First-principles data

At the rev-vdW-DF2 level, a 2D sheet of Hf$_{3}$ZrSe$_{8}$ (space group #10) (2-layer stack) shows a cleavage energy of 0.36 J/m2.

At the PET-OMAD-S+D3(BJ) (machine-learned potential) level, a 2D sheet of gold(I) iodide (space group #138) (2-layer stack) shows a cleavage energy of 0.60 J/m2.

At the r2SCAN+D3(BJ) level, a sheet of NbSnS3Se (space group Cm) (2 layers) shows a cleavage energy of 0.34 J/m2.

According to PET-OMAD-S+D3(BJ) (machine-learned potential), a 2D sheet of Zr$_{3}$TiSe$_{8}$ (space group #25) (2-layer stack) has a cleavage energy of 0.77 J/m2.